First-principles data

Formula & Symmetry & System & Theory & Result \\
\hline
SrSbF & P21/m & 121Sb Mössbauer spectrum & r2SCAN+rVV10 & isomer shift against InSb (Sb) -1.11 mm/s; quadrupole coupling (Sb) 20.42 mm/s; field gradient Vzz (Sb) -46.6 ×10²¹ V/m²; field gradient's asymmetry (Sb) 0.10 \\
SbS$_2$H & #62 & Mössbauer hyperfine parameters of 121Sb & r2SCAN+rVV10 & isomer shift against InSb (Sb) -6.38 mm/s; quadrupole coupling (Sb) 10.40 mm/s; field gradient Vzz (Sb) -23.7 ×10²¹ V/m²; field gradient's asymmetry (Sb) 0.05 \\
Mg4Pd15Sb & P4/mmm & 121Sb Mössbauer spectrum & r2SCAN & isomer shift against InSb (Sb) 0.20 mm/s; quadrupole coupling (Sb) -0.61 mm/s; field gradient Vzz (Sb) 1.38 ×10²¹ V/m²; field gradient's asymmetry (Sb) 0.00 \\
CuPt$_7$Pd$_2$Sb$_2$ & #65 & Mössbauer hyperfine parameters of 121Sb & r2SCAN & isomer shift against InSb (Sb) 0.37 mm/s; quadrupole coupling (Sb) 0.77 mm/s; field gradient Vzz (Sb) -1.75 ×10²¹ V/m²; field gradient's asymmetry (Sb) 0.58 \\
Pd$_7$GeSb$_2$ & #139 & Mössbauer hyperfine parameters of 121Sb & r2SCAN & isomer shift against InSb (Sb) 1.41 mm/s; quadrupole coupling (Sb) 4.60 mm/s; field gradient Vzz (Sb) -10.5 ×10²¹ V/m²; field gradient's asymmetry (Sb) 0.00 \\
AlPd$_2$Ti$_2$Sb & #122 & Mössbauer hyperfine parameters of 121Sb & r2SCAN & isomer shift against InSb (Sb) 2.17 mm/s; quadrupole coupling (Sb) -0.51 mm/s; field gradient Vzz (Sb) 1.17 ×10²¹ V/m²; field gradient's asymmetry (Sb) 0.00 \\
Fe$_3$SbP$_6$O$_{24}$ & #146 & Mössbauer hyperfine parameters of 121Sb & r2SCAN & isomer shift against InSb (Sb) 10.21 mm/s; quadrupole coupling (Sb) 0.09 mm/s; field gradient Vzz (Sb) -0.21 ×10²¹ V/m²; field gradient's asymmetry (Sb) 0.00 \\
Zr$_2$Sb$_2$S$_7$ & #44 & Mössbauer hyperfine parameters of 121Sb & r2SCAN+rVV10 & isomer shift against InSb (Sb) -4.54 mm/s; quadrupole coupling (Sb) 9.53 mm/s; field gradient Vzz (Sb) -21.7 ×10²¹ V/m²; field gradient's asymmetry (Sb) 0.48 \\
Cr$_2$Ti$_3$SbP$_6$O$_{24}$ & #1 & Mössbauer hyperfine parameters of 121Sb & r2SCAN & isomer shift against InSb (Sb) -9.69 mm/s; quadrupole coupling (Sb) 7.03 mm/s; field gradient Vzz (Sb) -16.0 ×10²¹ V/m²; field gradient's asymmetry (Sb) 0.30 \\
InAu$_2$Sb & #166 & Mössbauer hyperfine parameters of 121Sb & r2SCAN & isomer shift against InSb (Sb) -2.15 mm/s; quadrupole coupling (Sb) -0.23 mm/s \\
Pt$_2$Pd$_8$Sb & #12 & Mössbauer hyperfine parameters of 121Sb & r2SCAN & isomer shift against InSb (Sb) 1.91 mm/s; quadrupole coupling (Sb) 0.86 mm/s; field gradient Vzz (Sb) -1.96 ×10²¹ V/m²; field gradient's asymmetry (Sb) 0.78 \\
Pd$_6$CrSb & #123 & Mössbauer hyperfine parameters of 121Sb & r2SCAN & isomer shift against InSb (Sb) 0.80 mm/s; quadrupole coupling (Sb) 0.16 mm/s; field gradient Vzz (Sb) -0.37 ×10²¹ V/m²; field gradient's asymmetry (Sb) 0.00 \\
LiTl2SbO6 & R3 & 121Sb Mössbauer spectrum & r2SCAN & isomer shift against InSb (Sb) 7.64 mm/s; quadrupole coupling (Sb) -0.44 mm/s; field gradient Vzz (Sb) 1.01 ×10²¹ V/m²; field gradient's asymmetry (Sb) 0.00 \\
Sn$_2$SbSe & #99 & Mössbauer hyperfine parameters of 121Sb & r2SCAN+rVV10 & isomer shift against InSb (Sb) -1.19 mm/s; quadrupole coupling (Sb) 3.40 mm/s; field gradient Vzz (Sb) -7.76 ×10²¹ V/m²; field gradient's asymmetry (Sb) 0.00 \\
SnInSb & #156 & Mössbauer hyperfine parameters of 121Sb & r2SCAN+rVV10 & isomer shift against InSb (Sb) -0.82 mm/s; quadrupole coupling (Sb) -1.09 mm/s; field gradient Vzz (Sb) 2.48 ×10²¹ V/m²; field gradient's asymmetry (Sb) 0.00 \\
MnSb$_2$S$_4$ & #12 & Mössbauer hyperfine parameters of 121Sb & r2SCAN+rVV10 & isomer shift against InSb (Sb) -5.98 mm/s; quadrupole coupling (Sb) 9.09 mm/s; field gradient Vzz (Sb) -20.7 ×10²¹ V/m²; field gradient's asymmetry (Sb) 0.15 \\
CoSbAsO$_6$ & #163 & Mössbauer hyperfine parameters of 121Sb & r2SCAN & isomer shift against InSb (Sb) 7.83 mm/s; quadrupole coupling (Sb) -3.15 mm/s; field gradient Vzz (Sb) 7.19 ×10²¹ V/m²; field gradient's asymmetry (Sb) 0.00 \\
SrBa$_2$SbN & #123 & Mössbauer hyperfine parameters of 121Sb & r2SCAN+rVV10 & isomer shift against InSb (Sb) 1.31 mm/s; quadrupole coupling (Sb) 3.58 mm/s; field gradient Vzz (Sb) -8.16 ×10²¹ V/m²; field gradient's asymmetry (Sb) 0.00 \\
FrSbCl$_6$ & #15 & Mössbauer hyperfine parameters of 121Sb & r2SCAN+rVV10 & isomer shift against InSb (Sb) 4.72 mm/s; quadrupole coupling (Sb) 0.60 mm/s; field gradient Vzz (Sb) -1.37 ×10²¹ V/m²; field gradient's asymmetry (Sb) 0.50 \\
LuLiK$_2$Sb$_2$ & #72 & Mössbauer hyperfine parameters of 121Sb & r2SCAN+rVV10 & isomer shift against InSb (Sb) 1.34 mm/s; quadrupole coupling (Sb) -4.48 mm/s; field gradient Vzz (Sb) 10.2 ×10²¹ V/m²; field gradient's asymmetry (Sb) 0.11 \\
MnCrSb$_2$ & #164 & Mössbauer hyperfine parameters of 121Sb & r2SCAN & isomer shift against InSb (Sb) 0.46 mm/s; quadrupole coupling (Sb) -0.64 mm/s; field gradient Vzz (Sb) 1.45 ×10²¹ V/m²; field gradient's asymmetry (Sb) 0.00 \\
Cu$_2$SrSb$_2$O$_4$Se$_2$ & #139 & Mössbauer hyperfine parameters of 121Sb & r2SCAN+rVV10 & isomer shift against InSb (Sb) -2.33 mm/s; quadrupole coupling (Sb) 8.49 mm/s; field gradient Vzz (Sb) -19.4 ×10²¹ V/m²; field gradient's asymmetry (Sb) 0.00 \\
CaBa$_3$Sb$_2$O$_6$ & #164 & Mössbauer hyperfine parameters of 121Sb & r2SCAN & isomer shift against InSb (Sb) 0.98 mm/s; quadrupole coupling (Sb) 9.11 mm/s; field gradient Vzz (Sb) -20.8 ×10²¹ V/m²; field gradient's asymmetry (Sb) 0.00 \\
orthorhombic perovskite NaSbO$_3$ & - & Mössbauer hyperfine parameters of 121Sb & r2SCAN & isomer shift against InSb (Sb) 8.64 mm/s; quadrupole coupling (Sb) 0.57 mm/s; field gradient Vzz (Sb) -1.29 ×10²¹ V/m²; field gradient's asymmetry (Sb) 0.90 \\